Relaxed structures from a DFT study of P on C's site near the interface of SiO2 on the polar faces of 4H-SiC

They can include metastable forms and reference structures, such as a clean host or a free molecule. Learned potentials proposed many of the starting structures, and made any amorphous part.

A periodic cell (C90H8O63PSi120, charge +3), relaxed in r2SCAN:
282
Lattice="11.0972 0 0 -0.4268 11.089 0 -0.8096 0.6209 25.9901" pbc="T T T"
C 4.055 4.639 0.485
C 4.923 1.64 0.632
C 3.173 7.63 0.604
C 10.851 0.111 0.742
C 7.964 1.044 0.698
C 1.882 2.388 0.735
C 0.959 5.292 0.683
C 6.164 6.864 0.678
C 8.281 9.028 0.683
C 2.317 10.565 0.733
C 10.008 3.048 0.76
C 7.026 3.888 0.752
C 9.194 6.056 0.768
C 0.189 8.293 0.776
C 5.3 9.82 0.76
Si 3.619 2.909 1.215
Si 2.756 5.871 1.15
Si 7.025 10.328 1.243
Si 6.58 2.178 1.325
Si 5.73 5.137 1.272
Si 7.845 7.341 1.337
Si 4.875 8.094 1.311
Si 1.901 8.831 1.321
Si 4.026 11.051 1.34
Si 1.455 0.666 1.356
Si 0.591 3.575 1.366
Si 8.728 4.311 1.367
Si -0.225 6.611 1.424
Si 9.979 9.509 1.359
Si 9.63 1.365 1.475
C 3.618 2.901 3.144
C 2.746 5.846 3.103
C 1.469 0.673 3.239
C 6.596 2.15 3.211
C 0.617 3.612 3.241
C 8.734 4.359 3.239
C 5.728 5.112 3.173
C 7.881 7.318 3.213
C 4.879 8.073 3.195
C 1.906 8.809 3.211
C 10.004 9.523 3.24
C 7.037 10.313 3.167
C 4.035 11.038 3.221
C 9.602 1.39 3.309
C -0.221 6.573 3.265
Si 6.167 0.432 3.844
Si 3.182 1.184 3.839
Si 5.305 3.392 3.823
Si 2.337 4.132 3.804
Si 7.433 5.597 3.839
Si 4.446 6.346 3.806
Si 1.5 7.082 3.836
Si 6.587 8.578 3.819
Si 3.605 9.314 3.849
Si 0.208 1.9 3.903
Si 8.296 2.636 3.871
Si 10.44 4.847 3.874
Si 9.579 7.815 3.878
Si 0.62 10.034 3.864
Si 8.725 10.757 3.881
C 6.172 0.419 5.736
C 3.185 1.176 5.742
C 5.314 3.384 5.723
C 2.342 4.13 5.715
C 7.442 5.599 5.729
C 4.453 6.344 5.708
C 1.493 7.077 5.728
C 6.592 8.568 5.715
C 3.609 9.306 5.742
C 0.201 1.903 5.776
C 8.299 2.636 5.75
C 10.443 4.854 5.752
C 9.586 7.811 5.756
C 0.624 10.034 5.757
C 8.728 10.758 5.76
Si 5.732 5.112 6.348
Si 1.482 0.673 6.387
Si 9.583 1.399 6.374
Si 6.591 2.14 6.36
Si 3.612 2.897 6.368
Si 0.64 3.632 6.369
Si 8.73 4.364 6.361
Si 2.763 5.845 6.37
Si -0.213 6.58 6.362
Si 7.867 7.329 6.353
Si 4.887 8.065 6.354
Si 1.909 8.799 6.374
Si 10.016 9.536 6.389
Si 7.022 10.28 6.379
Si 4.039 11.028 6.376
C 9.577 1.399 8.247
C 6.586 2.136 8.241
C 0.643 3.637 8.249
C 8.732 4.366 8.237
C 5.727 5.119 8.232
C -0.212 6.589 8.237
C 7.862 7.34 8.228
C 4.888 8.065 8.248
C 1.475 0.682 8.274
C 3.61 2.899 8.266
C 2.758 5.851 8.268
C 1.906 8.8 8.262
C 10.014 9.543 8.272
C 7.021 10.285 8.268
C 4.035 11.027 8.279
Si 10.04 3.114 8.847
Si 6.997 3.865 8.83
Si 9.165 6.121 8.822
Si 7.876 0.923 8.905
Si 4.888 1.674 8.907
Si 1.91 2.409 8.916
Si 4.035 4.619 8.911
Si 1.054 5.353 8.908
Si 6.168 6.835 8.885
Si 3.191 7.572 8.909
Si 0.201 8.305 8.897
Si 8.304 9.051 8.9
Si 5.324 9.777 8.893
Si 2.316 10.525 8.887
Si -0.663 11.273 8.905
C 10.05 3.104 10.709
C 6.987 3.857 10.682
C 9.161 6.132 10.668
C 7.878 0.93 10.816
C 4.884 1.683 10.837
C 1.906 2.424 10.825
C 4.038 4.625 10.818
C 1.05 5.352 10.818
C 6.168 6.837 10.785
C 3.194 7.577 10.819
C 0.197 8.302 10.788
C 8.304 9.054 10.796
C 5.329 9.774 10.8
C 2.3 10.527 10.777
C -0.668 11.286 10.798
Si 8.73 4.372 11.104
Si 4.02 11.011 11.282
Si 1.462 0.7 11.418
Si 6.616 2.176 11.447
Si 5.772 5.1 11.395
Si -0.264 6.571 11.401
Si 7.882 7.311 11.397
Si 1.894 8.797 11.428
Si 10.022 9.552 11.405
Si 7.035 10.291 11.442
Si 9.581 1.437 11.456
Si 3.592 2.926 11.496
Si 0.596 3.636 11.465
Si 2.758 5.856 11.461
Si 4.898 8.056 11.472
C 8.75 4.362 12.827
C 1.433 0.715 13.284
C 5.829 5.07 13.273
C -0.3 6.536 13.3
C 7.905 7.281 13.293
C 1.852 8.768 13.312
C 10.052 9.561 13.275
C 7.084 10.271 13.334
C 9.562 1.462 13.427
C 6.66 2.219 13.388
C 0.554 3.639 13.419
C 2.773 5.882 13.365
C 4.933 8.008 13.429
C 3.571 3.001 13.461
P 4.024 10.975 13.498
Si 7.642 5.452 13.815
Si 8.375 2.921 13.894
Si 10.191 4.813 13.868
Si 4.562 6.255 13.949
Si 1.38 7.054 13.921
Si 9.598 7.825 13.871
Si 0.635 10.063 13.922
Si 8.784 10.768 13.948
Si 0.167 1.898 14.019
Si 5.358 3.423 13.99
Si 6.674 8.525 13.998
Si 6.444 0.513 14.076
Si 2.983 1.37 14.072
Si 2.22 4.247 14.062
Si 3.489 8.948 14.161
C 8.723 4.428 15.161
H 1.242 7.111 15.373
O 9.541 7.954 15.498
O 5.523 3.604 15.613
O 4.767 6.117 15.575
O 6.994 8.579 15.621
O 0.723 10.248 15.557
O 8.764 10.518 15.576
O 6.229 0.46 15.658
O 2.836 1.238 15.688
O 0.32 1.649 15.674
O 1.958 4.488 15.671
O 3.254 8.757 15.743
H 8.703 4.463 16.248
Si 8.495 9.014 16.171
Si 1.455 0.592 16.296
Si 5.166 4.876 16.565
H 10.371 1.801 17.144
Si 6.257 0.753 17.246
Si 2.36 5.059 17.151
O 2.381 6.673 17.215
Si 3.024 8.156 17.255
O 7.459 1.807 17.405
O 3.849 4.496 17.416
O 6.249 5.26 17.686
O 8.75 8.97 17.734
O 4.887 1.457 17.761
O 4.507 8.139 17.87
O 6.047 10.385 17.927
O 1.193 11.5 17.875
O 10.026 1.54 18.008
O 2.038 9.08 18.133
O 1.457 4.458 18.342
Si 8.628 2.183 18.455
O 8.755 3.804 18.539
O 8.966 6.507 18.743
Si 5.556 9.038 18.703
Si 8.385 8.003 18.982
Si 1.448 10.323 18.997
O 6.772 8.046 19.069
Si 4.556 2.196 19.18
O 2.988 2.549 19.339
Si 5.883 5.026 19.296
O 5.478 3.472 19.454
Si 8.718 5.097 19.518
Si 1.862 3.638 19.698
O 0.026 10.044 19.685
O 8.165 1.483 19.835
H 4.83 5.922 19.763
O 4.832 9.511 20.051
O 7.237 5.226 20.16
O 2.491 10.665 20.206
O 4.996 1.122 20.297
O 0.514 2.949 20.274
O 9.007 8.632 20.32
O 9.818 4.883 20.675
Si 4.045 10.746 20.705
O 2.413 4.64 20.881
Si 10.063 9.727 20.858
Si 8.662 1.196 21.335
Si -0.526 3.611 21.342
O 9.251 11.023 21.382
O 1.055 6.72 21.739
O 9.49 2.515 21.798
O -0.237 9.054 22.1
Si 1.644 5.265 22.166
O 7.339 0.944 22.255
O 4.491 10.673 22.264
O 0.402 4.251 22.537
Si 0.196 7.655 22.738
Si 5.608 11.522 23.081
O 9.96 6.81 23.177
O 2.531 5.546 23.499
O 5.226 1.569 23.868
O 1.135 7.919 24.046
O 8.818 4.466 24.087
O 4.097 3.707 24.208
O 9.773 2.033 24.317
O 5.094 5.985 24.304
O 3.945 8.182 24.252
O 6.703 8.229 24.27
O 2.401 10.121 24.32
O 8.709 10.371 24.32
O 6.146 10.638 24.32
O -0.001 11.224 24.315
O 2.605 1.596 24.352
Si 9.584 5.878 24.419
Si 3.679 5.188 24.574
Si 4.058 2.213 24.731
Si 2.446 8.562 24.731
Si 5.33 7.513 24.788
Si 7.318 9.667 24.81
Si 1.5 11.32 24.87
Si 9.636 11.618 24.859
Si 8.796 3.121 25.017
O 7.444 2.134 25.311
O -0.11 5.705 25.276
O 8.569 6.772 25.347
H 0.991 3.022 25.629
H 6.248 4.494 25.646
H -0.64 8.864 25.671
H 4.457 10.449 25.657

A periodic cell (C90H8O63PSi120, net moment 1 μB), relaxed in r2SCAN:
282
Lattice="11.0972 0 0 -0.4268 11.089 0 -0.8096 0.6209 25.9901" pbc="T T T"
C 4.062 4.638 0.491
C 4.929 1.638 0.636
C 3.173 7.626 0.615
C 7.961 1.041 0.721
C 1.887 2.383 0.743
C 0.974 5.302 0.713
C 6.161 6.864 0.686
C 8.278 9.026 0.691
C 2.318 10.56 0.742
C 10.852 0.11 0.751
C 10.014 3.052 0.771
C 7.034 3.89 0.76
C 9.184 6.066 0.799
C 0.185 8.289 0.786
C 5.303 9.817 0.769
Si 3.626 2.901 1.221
Si 2.756 5.855 1.156
Si 6.596 2.177 1.331
Si 5.74 5.13 1.279
Si 7.856 7.32 1.339
Si 4.88 8.086 1.319
Si 1.897 8.819 1.326
Si 7.034 10.321 1.255
Si 4.033 11.044 1.346
Si 1.461 0.662 1.364
Si 0.606 3.579 1.368
Si 8.738 4.318 1.374
Si -0.224 6.586 1.419
Si 9.985 9.498 1.364
Si 9.634 1.365 1.48
C 3.62 2.901 3.148
C 2.752 5.844 3.109
C 1.47 0.67 3.244
C 6.595 2.152 3.218
C 0.62 3.611 3.245
C 8.736 4.357 3.246
C 5.73 5.113 3.179
C 7.878 7.319 3.22
C 4.88 8.073 3.202
C 1.906 8.806 3.215
C 10.002 9.522 3.245
C 7.036 10.312 3.175
C 4.036 11.038 3.225
C 9.604 1.389 3.313
C -0.221 6.574 3.272
Si 6.173 0.43 3.843
Si 3.186 1.18 3.839
Si 5.311 3.389 3.824
Si 2.34 4.128 3.805
Si 7.439 5.596 3.84
Si 4.45 6.341 3.807
Si 1.498 7.072 3.834
Si 6.594 8.572 3.821
Si 3.608 9.307 3.847
Si 0.211 1.897 3.902
Si 8.3 2.633 3.873
Si 10.447 4.845 3.875
Si 9.583 7.805 3.873
Si 0.621 10.028 3.862
Si 8.728 10.753 3.881
C 6.173 0.419 5.737
C 3.186 1.174 5.743
C 5.315 3.382 5.727
C 2.343 4.128 5.718
C 7.444 5.597 5.731
C 4.455 6.342 5.712
C 1.494 7.073 5.73
C 6.593 8.566 5.721
C 3.609 9.302 5.742
C 0.201 1.9 5.778
C 8.3 2.634 5.752
C 10.444 4.851 5.754
C 9.586 7.808 5.757
C 0.624 10.031 5.758
C 8.728 10.757 5.763
Si 5.732 5.113 6.348
Si 1.482 0.673 6.383
Si 9.58 1.398 6.373
Si 6.591 2.141 6.359
Si 3.613 2.897 6.366
Si 0.64 3.632 6.368
Si 8.73 4.364 6.356
Si 2.763 5.846 6.366
Si -0.215 6.579 6.359
Si 7.866 7.329 6.352
Si 4.887 8.065 6.352
Si 1.909 8.796 6.368
Si 10.013 9.533 6.384
Si 7.02 10.28 6.376
Si 4.039 11.026 6.368
C 9.579 1.399 8.248
C 6.589 2.136 8.242
C 0.644 3.635 8.249
C 8.733 4.364 8.233
C 5.731 5.117 8.235
C -0.211 6.586 8.238
C 7.865 7.337 8.231
C 4.889 8.063 8.25
C 1.478 0.68 8.273
C 3.612 2.897 8.266
C 2.76 5.849 8.268
C 1.908 8.797 8.26
C 10.015 9.541 8.27
C 7.023 10.285 8.269
C 4.037 11.024 8.272
Si 10.038 3.117 8.845
Si 7.001 3.867 8.831
Si 9.164 6.117 8.823
Si 7.877 0.925 8.905
Si 4.888 1.671 8.901
Si 1.911 2.41 8.912
Si 4.037 4.62 8.906
Si 1.054 5.352 8.903
Si 6.169 6.834 8.884
Si 3.191 7.571 8.903
Si 0.2 8.306 8.89
Si 8.304 9.052 8.895
Si 5.324 9.778 8.887
Si 2.317 10.525 8.881
Si -0.663 11.272 8.898
C 10.048 3.11 10.708
C 6.995 3.861 10.684
C 9.162 6.127 10.674
C 7.879 0.935 10.82
C 4.886 1.676 10.826
C 1.911 2.423 10.822
C 4.04 4.627 10.814
C 1.051 5.351 10.817
C 6.171 6.835 10.787
C 3.196 7.577 10.819
C 0.201 8.301 10.783
C 8.307 9.057 10.792
C 5.331 9.775 10.798
C 2.304 10.526 10.776
C -0.664 11.282 10.79
Si 8.735 4.367 11.12
Si 4.023 11.011 11.269
Si 1.466 0.697 11.408
Si 9.593 1.44 11.447
Si 6.608 2.188 11.447
Si 5.777 5.089 11.397
Si 2.762 5.851 11.449
Si -0.262 6.569 11.394
Si 7.89 7.309 11.393
Si 1.897 8.796 11.418
Si 10.028 9.55 11.394
Si 7.039 10.293 11.435
Si 3.606 2.923 11.487
Si 0.596 3.628 11.458
Si 4.904 8.054 11.463
C 8.745 4.355 12.848
C 1.441 0.706 13.28
C 5.829 5.072 13.28
C -0.298 6.536 13.295
C 7.91 7.283 13.289
C 1.855 8.763 13.31
C 10.053 9.563 13.271
C 7.089 10.27 13.335
C 9.573 1.46 13.412
C 6.657 2.222 13.385
C 0.554 3.637 13.415
C 2.774 5.877 13.36
C 4.934 8.005 13.43
C 3.568 2.997 13.456
P 4.039 10.975 13.492
Si 7.642 5.454 13.829
Si 9.602 7.823 13.85
Si 8.375 2.899 13.921
Si 10.197 4.811 13.874
Si 4.563 6.251 13.938
Si 1.382 7.046 13.908
Si 0.638 10.058 13.905
Si 8.788 10.774 13.936
Si 0.174 1.893 13.99
Si 5.356 3.418 13.957
Si 2.223 4.236 14.043
Si 6.68 8.522 13.982
Si 6.464 0.523 14.076
Si 2.988 1.364 14.058
Si 3.494 8.949 14.146
C 8.735 4.43 15.179
H 1.248 7.101 15.362
O 9.549 7.951 15.487
O 5.503 3.59 15.6
O 4.743 6.112 15.578
O 6.996 8.579 15.618
O 0.725 10.235 15.551
O 8.773 10.517 15.573
O 6.203 0.449 15.664
O 2.842 1.222 15.683
O 0.318 1.638 15.664
O 1.985 4.471 15.669
O 3.265 8.768 15.743
Si 8.502 9.009 16.147
Si 1.456 0.584 16.273
H 8.722 4.47 16.266
Si 5.163 4.863 16.541
H 10.327 1.744 17.071
Si 2.373 5.055 17.136
Si 6.235 0.754 17.236
O 2.388 6.67 17.22
Si 3.026 8.155 17.237
O 7.422 1.82 17.428
O 3.861 4.498 17.433
O 6.253 5.242 17.671
O 8.752 8.96 17.719
O 4.862 1.449 17.762
O 4.502 8.141 17.878
O 6.038 10.394 17.939
O 1.189 11.491 17.863
O 10.005 1.53 17.961
O 2.037 9.069 18.129
O 1.463 4.464 18.334
Si 8.622 2.171 18.445
O 8.759 3.79 18.56
O 8.96 6.5 18.747
Si 5.554 9.041 18.701
Si 8.386 8.003 18.967
Si 1.452 10.319 18.983
O 6.773 8.049 19.063
Si 4.543 2.193 19.177
O 2.977 2.546 19.347
Si 5.875 5.018 19.273
O 5.466 3.467 19.457
Si 8.71 5.091 19.524
Si 1.856 3.648 19.691
H 4.827 5.921 19.739
O 0.035 10.04 19.689
O 8.189 1.458 19.828
O 4.841 9.508 20.058
O 7.222 5.222 20.15
O 2.499 10.66 20.192
O 4.992 1.122 20.293
O 0.5 2.963 20.257
O 9.01 8.634 20.303
O 9.804 4.886 20.689
Si 4.049 10.745 20.71
O 2.411 4.642 20.876
Si 10.071 9.714 20.861
Si 8.668 1.183 21.337
Si -0.529 3.612 21.346
O 9.262 11.012 21.383
O 1.048 6.707 21.744
O 9.492 2.508 21.787
O -0.237 9.03 22.095
O 7.336 0.936 22.238
Si 1.651 5.26 22.178
O 4.495 10.678 22.264
O 0.414 4.234 22.53
Si 0.194 7.636 22.761
Si 5.611 11.528 23.095
O 9.963 6.795 23.193
O 2.546 5.54 23.494
O 5.224 1.587 23.849
O 1.145 7.909 24.047
O 8.835 4.459 24.086
O 4.084 3.704 24.206
O 9.778 2.035 24.318
O 5.09 5.988 24.301
O 3.939 8.179 24.257
O 6.681 8.248 24.263
O 2.385 10.112 24.319
O 8.704 10.381 24.322
O 6.153 10.651 24.323
O -0.001 11.23 24.321
O 2.618 1.58 24.35
Si 9.59 5.876 24.463
Si 3.682 5.186 24.599
Si 4.062 2.213 24.749
Si 5.327 7.513 24.809
Si 2.445 8.559 24.759
Si 7.318 9.669 24.832
Si 1.499 11.315 24.891
Si 9.635 11.625 24.881
Si 8.802 3.123 25.037
O 7.452 2.14 25.311
O -0.092 5.665 25.273
O 8.547 6.765 25.34
H 0.996 3.016 25.638
H 6.258 4.5 25.655
H -0.646 8.864 25.68
H 4.459 10.447 25.667

A periodic cell (C90H8O63PSi120, charge +1), relaxed in r2SCAN:
282
Lattice="11.0972 0 0 -0.4268 11.089 0 -0.8096 0.6209 25.9901" pbc="T T T"
C 4.061 4.64 0.493
C 4.926 1.64 0.639
C 3.172 7.628 0.616
C 7.96 1.042 0.722
C 1.885 2.385 0.745
C 0.972 5.304 0.714
C 6.159 6.867 0.688
C 8.277 9.027 0.693
C 2.317 10.561 0.744
C 10.85 0.112 0.753
C 10.012 3.054 0.773
C 7.032 3.892 0.763
C 9.183 6.068 0.802
C 0.183 8.291 0.789
C 5.301 9.819 0.772
Si 3.623 2.904 1.22
Si 2.754 5.857 1.154
Si 6.594 2.177 1.33
Si 5.739 5.133 1.277
Si 7.854 7.322 1.338
Si 4.878 8.088 1.317
Si 1.896 8.82 1.326
Si 7.033 10.323 1.252
Si 4.031 11.046 1.346
Si 1.459 0.663 1.362
Si 0.604 3.582 1.366
Si 8.737 4.319 1.374
Si -0.226 6.587 1.419
Si 9.983 9.5 1.363
Si 9.632 1.366 1.479
C 2.75 5.847 3.112
C 1.468 0.672 3.246
C 6.594 2.154 3.221
C 3.618 2.903 3.15
C 0.618 3.613 3.248
C 8.735 4.36 3.249
C 5.729 5.115 3.181
C 7.876 7.321 3.223
C 4.878 8.075 3.204
C 1.905 8.808 3.218
C 10 9.523 3.247
C 7.034 10.315 3.178
C 4.034 11.04 3.228
C 9.601 1.391 3.316
C -0.222 6.575 3.275
Si 6.171 0.432 3.841
Si 3.184 1.183 3.838
Si 5.309 3.391 3.823
Si 2.339 4.13 3.803
Si 7.438 5.597 3.838
Si 4.448 6.343 3.805
Si 1.496 7.075 3.832
Si 6.592 8.574 3.818
Si 3.606 9.31 3.846
Si 0.209 1.9 3.901
Si 8.299 2.636 3.871
Si 10.444 4.848 3.874
Si 9.582 7.807 3.872
Si 0.619 10.03 3.861
Si 8.727 10.754 3.879
C 6.17 0.422 5.74
C 3.183 1.178 5.747
C 5.313 3.386 5.729
C 2.341 4.132 5.72
C 7.442 5.6 5.735
C 4.453 6.346 5.714
C 1.492 7.077 5.733
C 6.59 8.569 5.723
C 3.607 9.308 5.747
C 0.199 1.904 5.78
C 8.298 2.637 5.756
C 10.442 4.855 5.758
C 9.585 7.812 5.76
C 0.622 10.035 5.761
C 8.726 10.76 5.765
Si 5.73 5.116 6.344
Si 7.865 7.332 6.347
Si 4.885 8.069 6.348
Si 1.479 0.676 6.381
Si 9.579 1.401 6.368
Si 6.588 2.144 6.354
Si 3.611 2.901 6.363
Si 0.638 3.635 6.364
Si 8.728 4.367 6.356
Si 2.761 5.849 6.364
Si -0.217 6.583 6.355
Si 1.906 8.801 6.367
Si 10.011 9.537 6.382
Si 7.018 10.282 6.372
Si 4.037 11.031 6.369
C 9.577 1.4 8.248
C 6.586 2.138 8.242
C 0.643 3.637 8.25
C 8.732 4.366 8.241
C 5.727 5.119 8.235
C -0.213 6.589 8.238
C 7.862 7.341 8.23
C 1.474 0.682 8.276
C 3.61 2.899 8.269
C 2.758 5.851 8.271
C 4.887 8.065 8.251
C 1.905 8.8 8.263
C 10.013 9.543 8.274
C 7.021 10.287 8.27
C 4.034 11.028 8.281
Si 10.038 3.116 8.839
Si 6.995 3.868 8.824
Si 9.162 6.123 8.815
Si 7.874 0.926 8.896
Si 4.886 1.677 8.898
Si 1.908 2.411 8.908
Si 4.033 4.621 8.903
Si 1.051 5.355 8.899
Si 6.166 6.837 8.877
Si 3.188 7.574 8.9
Si 0.197 8.307 8.888
Si 8.301 9.053 8.891
Si 5.322 9.779 8.884
Si 2.313 10.527 8.879
Si -0.666 11.275 8.896
C 10.048 3.105 10.707
C 6.987 3.858 10.682
C 9.16 6.132 10.668
C 7.877 0.93 10.815
C 4.884 1.683 10.837
C 1.905 2.423 10.825
C 4.037 4.625 10.819
C 1.048 5.353 10.817
C 6.167 6.837 10.785
C 3.192 7.577 10.819
C 0.196 8.303 10.787
C 8.303 9.055 10.796
C 5.328 9.775 10.799
C 2.299 10.528 10.777
C -0.669 11.285 10.798
Si 8.734 4.369 11.097
Si 4.02 11.01 11.268
Si 1.462 0.698 11.409
Si 9.583 1.437 11.442
Si 6.617 2.176 11.436
Si 5.773 5.098 11.386
Si 2.758 5.854 11.45
Si -0.263 6.57 11.39
Si 7.883 7.31 11.387
Si 1.894 8.796 11.418
Si 10.023 9.552 11.396
Si 7.036 10.29 11.432
Si 3.592 2.925 11.484
Si 0.597 3.634 11.453
Si 4.898 8.055 11.46
C 8.745 4.366 12.822
C 1.431 0.715 13.282
C 5.825 5.071 13.272
C -0.302 6.537 13.297
C 7.902 7.284 13.29
C 1.85 8.77 13.31
C 10.05 9.562 13.273
C 7.083 10.272 13.332
C 9.56 1.464 13.426
C 6.658 2.221 13.386
C 0.552 3.64 13.418
C 2.771 5.883 13.362
C 4.931 8.009 13.428
C 3.569 3.002 13.46
P 4.023 10.977 13.491
Si 7.64 5.453 13.806
Si 8.375 2.922 13.883
Si 10.19 4.813 13.858
Si 4.56 6.256 13.939
Si 1.38 7.053 13.911
Si 9.597 7.825 13.861
Si 0.633 10.062 13.913
Si 8.783 10.769 13.939
Si 0.166 1.898 14.009
Si 5.356 3.423 13.98
Si 6.673 8.525 13.988
Si 6.443 0.514 14.065
Si 2.983 1.368 14.064
Si 2.22 4.245 14.05
Si 3.489 8.951 14.151
C 8.724 4.427 15.156
H 1.244 7.111 15.364
O 9.541 7.952 15.493
O 5.519 3.603 15.61
O 4.762 6.12 15.572
O 6.991 8.579 15.617
O 0.721 10.244 15.554
O 8.764 10.518 15.572
O 6.234 0.464 15.654
O 2.835 1.234 15.685
O 0.317 1.647 15.672
O 1.964 4.487 15.668
O 3.258 8.766 15.741
H 8.704 4.46 16.243
Si 8.494 9.013 16.159
Si 1.453 0.589 16.287
Si 5.166 4.878 16.553
H 10.356 1.783 17.12
Si 2.365 5.062 17.142
Si 6.254 0.757 17.237
O 2.385 6.676 17.215
Si 3.026 8.16 17.245
O 7.451 1.813 17.415
O 3.854 4.503 17.418
O 6.251 5.261 17.678
O 8.749 8.965 17.725
O 4.88 1.456 17.753
O 4.508 8.142 17.868
O 6.045 10.39 17.925
O 1.191 11.495 17.87
O 10.021 1.538 17.994
O 2.042 9.079 18.132
O 1.461 4.466 18.336
Si 8.628 2.179 18.457
O 8.757 3.8 18.547
O 8.962 6.504 18.745
Si 5.555 9.043 18.699
Si 8.386 8.004 18.976
Si 1.451 10.323 18.996
O 6.772 8.05 19.065
Si 4.552 2.196 19.172
O 2.986 2.555 19.333
Si 5.882 5.024 19.285
O 5.478 3.47 19.442
Si 8.718 5.095 19.524
Si 1.862 3.649 19.696
O 0.032 10.039 19.69
O 8.175 1.473 19.836
H 4.829 5.92 19.752
O 4.832 9.514 20.047
O 7.232 5.225 20.155
O 2.496 10.669 20.201
O 4.996 1.124 20.286
O 0.511 2.958 20.261
O 9.011 8.632 20.31
O 9.816 4.882 20.68
Si 4.05 10.75 20.711
O 2.416 4.647 20.876
Si 10.07 9.716 20.867
Si 8.666 1.188 21.342
Si -0.52 3.611 21.348
O 9.256 11.015 21.378
O 1.05 6.712 21.745
O 9.498 2.509 21.788
O -0.237 9.035 22.1
O 7.337 0.942 22.246
Si 1.654 5.265 22.178
O 4.501 10.679 22.261
O 0.419 4.237 22.531
Si 0.194 7.639 22.762
Si 5.613 11.53 23.099
O 9.963 6.796 23.194
O 2.548 5.545 23.495
O 5.22 1.584 23.853
O 8.832 4.463 24.089
O 1.143 7.911 24.051
O 4.085 3.706 24.21
O 9.777 2.037 24.32
O 5.092 5.989 24.306
O 3.939 8.181 24.259
O 6.683 8.248 24.266
O 2.387 10.115 24.322
O 8.704 10.382 24.324
O 6.151 10.652 24.329
O -0.003 11.23 24.323
O 2.614 1.584 24.356
Si 9.589 5.878 24.463
Si 3.683 5.188 24.597
Si 4.059 2.215 24.749
Si 5.327 7.515 24.808
Si 2.445 8.561 24.757
Si 7.318 9.67 24.832
Si 1.497 11.317 24.891
Si 9.634 11.626 24.88
Si 8.8 3.125 25.036
O 7.45 2.141 25.314
O -0.093 5.664 25.276
O 8.549 6.768 25.344
H 0.994 3.018 25.64
H 6.256 4.501 25.658
H -0.646 8.865 25.683
H 4.456 10.449 25.67
